First-principles data

the gas-phase ligand exchange WBr5 + AlI3 → WBr4I + AlBrI2 was studied in collision-limit rate theory on PW6B95-D3(BJ)//ωB97X-D3(BJ) (remark: not checked against measurements; no saddle was found, and the real rate may be far lower; strong spin-orbit coupling is left out), where its upper-bound log₁₀[k∞(100 °C)/(cm³ molec⁻¹ s⁻¹)] equals -9.9, its upper-bound log₁₀[k∞(200 °C)/(cm³ molec⁻¹ s⁻¹)] equals -9.8, its upper-bound log₁₀[k∞(300 °C)/(cm³ molec⁻¹ s⁻¹)] equals -9.8 and its upper-bound log₁₀[k∞(400 °C)/(cm³ molec⁻¹ s⁻¹)] equals -9.7.